A neutral missing silicon atom (next to 2 Si, 2 Ti and 2 V) in VTa2TiSi8 in No. 5 (pure-element reservoirs, 36-atom supercell) was studied in HSE06 (remark: doubtful: it includes the strain energy of another functional's geometry), where its energy of formation equals -1.00 eV.
A neutral He interstitial in NaNbS6 in Cc (32-atom cell, from the pure elements) was studied in PET-OMat-S (machine-learned potential), where its energy of formation equals 0.17 eV.
Within SevenNet-l3i5 (machine-learned potential), a neutral lanthanum-on-nickel antisite (next to 3 Ga, 1 La, 3 Ni and 3 Y) in Ga2Ni4YLa in No. 187 (pure-element reservoirs, 32-atom supercell) is found to have an energy of formation of 1.93 eV.
A neutral copper interstitial in In8P7Sb in No. 160 (pure-element reservoirs, 48-atom supercell) was studied in PBEsol+D3 (remark: doubtful: it includes the strain energy of another functional's geometry), where its energy of formation equals 1.91 eV.
A neutral selenium-on-tellurium antisite (next to 3 W) in MoW3Se5Te3 in No. 1 (pure-element reservoirs, 24-atom supercell) was studied in rVV10 (remark: doubtful: it relaxed to a cell whose proportions differ from the given one's by over 8%), where its energy of formation equals -0.73 eV.
Within N12, a neutral missing zirconium atom (3-fold site) in CuZr4N2 in No. 11 (pure-element reservoirs, 28-atom supercell) (remark: doubtful: it includes the strain energy of another functional's geometry) is found to have an energy of formation of 4.04 eV.
A neutral iridium-on-nickel antisite (4-fold site) in Ni3IrY2As4 in No. 115 (pure-element reservoirs, 30-atom supercell) was studied in SevenNet-l3i5 (machine-learned potential), where its energy of formation equals -0.18 eV.
Within PET-OMAD-S (machine-learned potential), a neutral missing platinum atom in PdPtTi in No. 62 (pure-element reservoirs, 24-atom supercell) is found to have an energy of formation of 2.71 eV.
Within r²SCAN, a neutral missing lead atom (next to 1 As and 5 I) in Pb4AsI5 in No. 2 (pure-element reservoirs, 30-atom supercell) (remark: doubtful) is found to have an energy of formation of 2.28 eV.
A neutral missing aluminum atom in NbAlMg4O8 in No. 216 (pure-element reservoirs, 56-atom supercell) was studied in HSE06 (remark: doubtful: it includes the strain energy of another functional's geometry), where its energy of formation equals 13.69 eV.
A neutral Ta-on-Mo antisite in Ta4MoCr in P4/mmm (24-atom cell, from the pure elements) was studied in HSE06 (remark: doubtful: it includes the strain energy of another functional's geometry), where its energy of formation equals 0.88 eV.
A neutral missing platinum atom in PtRhY in No. 74 (pure-element reservoirs, 36-atom supercell) was studied in r2SCAN+SOC (remark: doubtful: it includes the strain energy of another functional's geometry), where its energy of formation equals 3.05 eV.
Within SevenNet-0 (machine-learned potential), a neutral missing copper atom in BiCu6O8 in No. 225 (pure-element reservoirs, 30-atom supercell) is found to have an energy of formation of 1.33 eV.
A neutral missing niobium atom in PtMo2Nb in No. 131 (pure-element reservoirs, 32-atom supercell) was studied in r2SCAN+SOC, where its energy of formation equals 2.14 eV.
Within SCAN, a neutral technetium-on-thallium antisite in TcTl2Cl6 in No. 225 (pure-element reservoirs, 36-atom supercell) (remark: doubtful: it includes the strain energy of another functional's geometry) is found to have an energy of formation of 7.15 eV.
Within PBEsol, a neutral O interstitial in Nb5Au2 in I4/mmm (35-atom cell, Nb-rich) is found to have an energy of formation of -3.51 eV.